Simulation summary

scandium-doped wurtzite GaN (33.3% of cation sites), (0001) thin film, in-plane biaxial strain +3%, one Ga32Sc16N48 quasirandom supercell, homogeneous ferroelectric switching along the path through the planar h-BN-like configuration
functional: HSE06 on r2SCAN+rVV10 geometries
remark: not checked against measurements
ferroelectric switching barrier: 186.2 meV per formula unit

(Mg, Ti)-codoped w-GaN with Mg on 8.33% and Ti on 8.33% of cation sites, stress-free, one Ga40Mg4Ti4N48 SQS, homogeneous ferroelectric reversal along the path through the layered-hexagonal nonpolar reference
functional: r2SCAN
remark: not checked against measurements
ferroelectric switching barrier: 359.6 meV per formula unit
ΔE(reversed − initial), same dopant site occupancy: 3.2 meV per formula unit
spontaneous polarization P_s (half the switched charge along c): 130.4 μC cm⁻²

Mg-doped polar orthorhombic HfO2 (Pca2₁) with Mg on 3.12% of cation sites and charge-compensating vacancies on 1.56% of O sites, (111) layer under equibiaxial strain of 0%, one Hf31MgO63 special quasi-random cell, domain-wall-free switching through Pbcm with oxygen displaced across the cation layers
functional: r2SCAN
remark: not checked against measurements
ferroelectric switching barrier: 173.0 meV per formula unit
ΔE(reversed − initial), same dopant site occupancy: 0.0 meV per formula unit
spontaneous polarization P_s (half the switched charge along c): 68.0 μC cm⁻²

wurtzite GaN, (0001) film at -2% biaxial strain, lowest unconstrained path found for polarization reversal in 48 formula units
functional: PBEsol
remark: not checked against measurements
ferroelectric switching barrier: 132.8 meV per formula unit

polar orthorhombic (Pca21) HfO2 with Ce on 9.38% of the cation sites, stress-free, one quasi-random Hf29Ce3O64 cell, uniform polarization reversal with oxygen crossing the cation planes, through Pbcm
functional: LDA
remark: not checked against measurements
ferroelectric switching barrier: 160.5 meV per formula unit
ΔE(reversed − initial), same dopant site occupancy: -0.3 meV per formula unit
spontaneous polarization P_s (half the switched charge along c): 70.5 μC cm⁻²

vacancy-compensated 12.5 cation% Al-doped HfO2 in the polar Pca21 structure (3.12% of O sites vacant, layer-by-layer dopant filling of adjoining cation planes stacked along a), stress-free Hf28Al4O62 supercell, uniform polarization switching through the Pbcm phase, oxygen passing through the cation planes
functional: HSE06 on r2SCAN+rVV10 geometries
remark: not checked against measurements
ferroelectric switching barrier: 220.0 meV per formula unit

Al-doped polar orthorhombic Hf0.5Zr0.5O2 (Pca2₁) with Al on 6.25% of cation sites and charge-compensating vacancies on 1.56% of O sites, (111) thin film, in-plane biaxial strain 0%, one Hf15Zr15Al2O63 quasirandom supercell, homogeneous ferroelectric switching along the polar/spacer layer-exchange path
functional: r2SCAN+rVV10
remark: not checked against measurements; the band's highest image may be no saddle; another path to the same state is lower
ferroelectric switching barrier: 56.6 meV per formula unit

scandium-doped wurtzite GaN (41.7% of cation sites), (0001) thin film, in-plane biaxial strain -2%, one Ga28Sc20N48 quasirandom supercell, homogeneous ferroelectric switching along the path through the planar h-BN-like configuration
functional: HSE06 on r2SCAN+rVV10 geometries
remark: not checked against measurements
ferroelectric switching barrier: 396.3 meV per formula unit

wurtzite AlN doped with 41.7% Sc on the cation sites, with the dopants aligned in continuous columns along the c axis, homogeneous ferroelectric switching via the layered hexagonal (h-BN-like) state, Al28Sc20N48 supercell, zero external stress
functional: LDA
remark: not checked against measurements
ferroelectric switching barrier: 31.8 meV per formula unit
ΔE(reversed − initial), same dopant site occupancy: -0.1 meV per formula unit

polar Pca2₁ orthorhombic HfO2, film orientation (101), +1% biaxial strain, lowest unconstrained path located for switching 32 formula units
functional: PBEsol
remark: not checked against measurements
ferroelectric switching barrier: 64.1 meV per formula unit

wurtzite GaN with B on 16.7% of the cation sites, (0001) film at 0% biaxial strain, one quasi-random Ga40B8N48 cell, lowest unconstrained path found for polarization reversal in 48 formula units
functional: r2SCAN+rVV10
remark: not checked against measurements
ferroelectric switching barrier: 111.6 meV per formula unit

dysprosium-doped wurtzite GaN (33.3% of cation sites), stress-free, one Ga32Dy16N48 SQS, homogeneous ferroelectric reversal along the path through the layered-hexagonal nonpolar reference
functional: PBEsol
remark: not checked against measurements
ferroelectric switching barrier: 238.6 meV per formula unit
ΔE(reversed − initial), same dopant site occupancy: 0.9 meV per formula unit
spontaneous polarization P_s (half the switched charge along c): 107.7 μC cm⁻²